Computed values

* beta-trisilicon tetranitride, platinum incorporated on the silicon sublattice (PtSi), charge -3, spin 1/2, about C1 symmetry, nucleus: Pt with 4 N at 2.00 to 2.28 Å and 1 Si at 2.30 Å, part of the defect and with the most spin: HSE (remark: transition-metal guests' couplings missed their lab check; the orbital term is left out, and may be large) anisotropic ¹⁹⁵Pt hyperfine coupling constant b (A∥ = a + 2b) 257 MHz